DFT results

1. CH3CH2O* on Br-precovered Mo(110), 5.3 Br nm⁻², 1.12 nm² surface supercell: r2SCAN+rVV10//rev-vdW-DF2 (remark: the same calculation in rev-vdW-DF2 missed its lab check on clean surfaces; the layer rearranges into a higher form than its reference, and a lower one may exist) formation energy (gas-phase references: CH4, H2O, H2) 0.26 eV, adsorption energy difference from the bare surface (positive if weaker) 0.40 eV
2. outward diffusion of O at the Si-terminated tetragonal WSi2(112) surface, 1.2 O atoms/nm², from its most stable site up to 2.15 Å deep to that on the surface: rev-vdW-DF2 (remark: not checked against measurements; a host atom moved far off its site) ZPE-uncorrected overall barrier 0.02 eV, shift in activation energy due to zero-point vibrations -0.02 eV, pre-exponential factor k0 of the rate coefficient at 300 °C 6.6e+12 s⁻¹
3. the gas-phase dissociative ionization e⁻ + MeSO3H → SO2(OH)⁺ + CH3 + 2 e⁻, parent molecule: methanesulfonic acid: ωB97M-V//ωB97X-D3(BJ) (remark: not checked against measurements) thermochemical threshold at 0 K 12.85 eV
4. amorphous phase of In-Ga-Zn-O with 2:1:3 cation stoichiometry, H atom (neighbours Ga at 1.55 Å (which has 3 O), Zn at 1.98 Å (4 O); nearest O at 2.41 and 2.62 Å) at an O vacancy holding one H (charge 0; as H on metal; the missing O was bonded to 2 In, 1 Ga and 1 Zn; nearest metals In at 1.7 Å, In at 1.8 Å, Ga at 2.5 Å, Zn at 2.6 Å and Zn at 3.2 Å): LAK on r2SCAN geometries (remark: not checked against measurements; a learned potential made the glass; this form is never the stable one in HSE06) ¹H a_iso 35 MHz, principal ¹H hyperfine coupling constant of least magnitude 32.7 MHz, principal hyperfine parameter Aii of ¹H (second largest in magnitude) 33.3 MHz, ¹H hyperfine interaction along the principal axis of strongest coupling 39.1 MHz
5. shorted FeCAP made of (001)-oriented Pca21 Hf0.5Zr0.5O2 and W(110) electrodes, 8 cation planes thick, ordered alloy, bcc W strained to fit the film, abrupt single-domain model, polarization counted from cubic fluorite, polarized from bottom to top, with one O moved from the film's outermost layer into the electrode at the top interface, one per 79 Å², neutral cell: PBEsol on r2SCAN+rVV10 geometries (remark: not checked against measurements; an unfinished lab check has two electrodes in the wrong order) O transfer energy from the film into the electrode 3.02 eV
6. N DB with three Ga back bonds near the Si3N4/GaN interfaces on the polar faces, 1.0 Å into the GaN from interface 2, the N face, (000-1), of GaN against Si3N4, total charge +1, reaction: N-H + H on an anion → bare N + H2: r2SCAN (remark: one path at one site in one model; the bonds that change differ from those named; the end was held apart, and is no minimum; a lower spin state wasn't relaxed; not checked against measurements) final-state energy relative to the isolated neutral dangling bond, gas-phase H2 and a hole at the GaN VBM -0.35 eV
7. shorted capacitor of monoclinic (P21/c) ZrO2 (001) between Ti-ended TiN(111) electrodes, 8 cation planes thick, clamped to the polar phase's lattice, twofold axis a along the polar phase's long axis, rock-salt TiN strained to fit the film, abrupt single-domain model, at the wider of its two interfaces: r2SCAN+rVV10 (remark: not checked against measurements; the film reconstructed here) area-normalised count of contacts from film oxygen to electrode titanium 22.5 per nm², d_min(O_film–Ti_electrode) 2.02 Å, average O–Ti contact length (O in the film, Ti in the electrode) 2.16 Å, area-normalised count of contacts from film zirconium to electrode titanium 23.8 per nm², d_min(Zr_film–Ti_electrode) 2.86 Å, average Zr–Ti contact length (Zr in the film, Ti in the electrode) 3.28 Å
8. missing O atom near the interface of amorphous HfO2 with amorphous Al2O3, a-Al2O3 side, 1.0 Å from interface 2, local coordination 2 Al + 1 Hf: r2SCAN (remark: one site in one model; shallow levels aren't counted; a lower structure may be missing) stable charge state at the VBM of amorphous HfO2 2 e, q at EF = E_CBM of amorphous HfO2 0.00 e
9. non-crystalline GeS2, one Ar atom, at the migration bottleneck of one glass model, centred 2.17 Å from the nearest atom before gas insertion, tightest contact 3.23 Å from guest Ar to host S: PBE0-D3(BJ) on r2SCAN+rVV10 geometries (remark: not checked against measurements; a learned potential made the glass; the top is approximate, as no saddle converged) percolation barrier for permeation through the glass, measured from the free gas 0.41 eV, diffusion energy barrier ΔE_diff (top of the easiest pathway through the glass, with the lowest-energy site as zero) 0.52 eV
10. amorphous phase of In-Ga-Zn-O with 1:3:6 cation stoichiometry, O atom (neighbours Ga at 1.85 Å (which has 4 O), Zn at 2.02 Å (4 O), In at 2.23 Å (5 O); 2.41 Å from the defect) at an O vacancy (charge +1; the missing O was bonded to 1 In, 2 Ga and 1 Zn; nearest metals Ga at 1.7 Å, Zn at 1.9 Å, In at 2.5 Å, Ga at 2.7 Å and Ga at 3.0 Å): LAK on r2SCAN geometries (remark: not checked against measurements; a learned potential made the glass; it may ionize in a larger cell; this form is never the stable one in HSE06) isotropic hyperfine interaction constant of the ¹⁷O nucleus -51.1 MHz, ¹⁷O HFC tensor principal value of least magnitude -46.8 MHz, intermediate-magnitude principal value of the ¹⁷O hyperfine tensor -47.2 MHz, ¹⁷O hyperfine coupling Azz (largest-magnitude principal value) -59.4 MHz
11. AlN(0001), with NH2 on three in four of the top Al atoms and NH3 on the rest, (1,3-cyclohexadiene)(p-cymene)ruthenium adsorbed, 1.00 nm² cell: transition-state theory on ωB97M-V//r2SCAN+rVV10 (remark: not checked against measurements; crowded by its periodic images; the polar slab has an unscreened field) Arrhenius desorption activation energy of the intact molecule at 250 °C 0.92 eV, log10 of the rate coefficient for molecular desorption in s⁻¹ at 150 °C 6.9, log10 of the rate coefficient for molecular desorption in s⁻¹ at 250 °C 9.0, log10 of the rate coefficient for molecular desorption in s⁻¹ at 350 °C 10.4, log10 of the rate coefficient for molecular desorption in s⁻¹ at 450 °C 11.4
12. IrO2 (P42/mnm), H trapped at a vacancy of Ir, H at a site neighboring 1 O: r2SCAN (remark: rough, from a coarse k-mesh) relaxation volume -3.5 Å3
13. polar orthorhombic ZrO2 (space group 29) with cation-site Sr at 3.12% and compensating O vacancies on 1.56% of the O sublattice, (001) thin film, in-plane biaxial strain 0%, one Zr31SrO63 quasirandom supercell, homogeneous ferroelectric switching along the Pbcm path in which O²⁻ penetrates the cation planes: r2SCAN+rVV10 (remark: not checked against measurements) ferroelectric switching energy barrier 130.6 meV per formula unit, relative energy of the reversed state (initial state = 0, dopants not redistributed) -0.1 meV per formula unit, spontaneous polarisation along c, taken as half the switched charge 64.5 μC/cm²
14. clean Si(100)-p(2×2) with buckled dimers, C atom (bonded to 3 H and C; C-C 1.53 Å; one of 2 alike) of intact adsorbed AlEt3, adsorbed at a surface density of 0.85 × 10¹⁴ per cm²: HSE06 ΔSCF on r2SCAN+rVV10 geometries (remark: not checked against measurements; at best metastable, as a reacted form is lower) ΔBE(C 1s) vs. C bonded to 3 H and C in AlEt3(g) -1.43 eV
15. dissociative electron ionisation of an isolated MoHCl2 molecule giving neutral MoCl2, H⁺ and 2 outgoing electrons: CCSD(T)//ωB97X-D3(BJ) (remark: not checked against measurements) thermochemical threshold at 0 K 16.06 eV
16. reaction ScCp3(g) + 6 Al(CH3)3(g) → Al3Sc(s) + 3 AlCp(g) + 18 CH3(g): ωB97M-V with measured sublimation enthalpies and rev-vdW-DF2's formation energy of the solid (remark: this method missed its lab check) ΔH_rxn(298 K) 34.97 eV
17. wurtzite-type GaN with magnesium substituted on 4.17% and hafnium on 4.17% of the cation sites, zero pressure, one Ga44Mg2Hf2N48 SQS: r2SCAN+rVV10 effective coordination number of gallium 4.0, mean bond length around Ga 1.947 Å, effective coordination number of magnesium 4.0, mean bond length around Mg 2.044 Å, effective coordination number of hafnium 4.0, mean bond length around Hf 2.036 Å
18. wurtzite AlN with Ca on 25% of the cation sites and Ti on 25% of the cation sites, stress-free, one quasi-random Al24Ca12Ti12N48 cell, single domain: r2SCAN+rVV10 clamped-ion contribution to the piezoelectric constant e33 -0.62 C m⁻², internal-strain contribution to the piezoelectric constant e33 2.43 C m⁻², clamped-ion elastic constant C33 335 GPa
19. Ti2AlN (P63/mmc), interstitial Mo: optB86b-vdW on r2SCAN geometries (remark: not checked against measurements; it pushes an atom of Al off its site) solution energy of Mo relative to bulk Mo 3.29 eV
20. anatase TiO2 with 2 In for Ti and 1 O vacancy in 24 formula units, lowest arrangement found, stress-free, space group Pmm2, the ideal anatase cell's axes a ≤ b: PBEsol on r2SCAN+rVV10 geometries (remark: not checked against measurements) average Born effective charge of O along the a axis -3.16 e, avg. O Born effective charge (BEC, bb component) -3.00 e, mean Born effective charge Z*cc of O -2.77 e
21. single H2S molecule on a pristine freestanding hexagonal SiO2 bilayer: HSE06-D3(BJ) on r2SCAN+rVV10 geometries (remark: r2SCAN+rVV10 missed its lab check on the few such cases measured; partly strain, at r2SCAN+rVV10's lattice constant) potential energy at the permeation saddle point relative to infinite gas–sheet separation 2.02 eV, energy barrier Eb for crossing the membrane from the physisorption well 2.23 eV, overall translocation barrier relative to the in-pore binding site 1.64 eV
22. MgO (Fm-3m), interstitial N: DD-RSH-CAM (remark: a lower state may be missing; the guest may have taken a host atom's site; a further charge may be stable; this method missed its lab check) lower limit of the stable charge states -3 e
23. one Xe atom on free-standing monolayer h-BN with a triangular nine-atom hole (six B and three N) whose 9 rim atoms each carry one H: RPBE-D3(0) on r2SCAN+rVV10 geometries (remark: r2SCAN+rVV10 missed its lab check on the few such cases measured; partly strain, at r2SCAN+rVV10's lattice constant) potential energy at the permeation saddle point relative to infinite gas–sheet separation 0.34 eV, energy barrier Eb for crossing the membrane from the physisorption well 0.54 eV
24. SiC (P63mc), interstitial Cu at the double Shockley stacking fault (6,2) on (0001), 4H host, Zhdanov sequence running toward the Si-terminated surface, +1 charge state, energy zero at its ground-state bulk site on the polar SF's lower-energy side: HSE06 on r2SCAN geometries (VASP) (remark: not checked against measurements; uncertain by about 0.01 eV from the potential step across the fault) site energy at 2.2 Å from the fault center toward the anion face, next to 4 C 0.052 eV, site energy at 4.7 Å from the fault center toward the anion face, next to 4 C 0.006 eV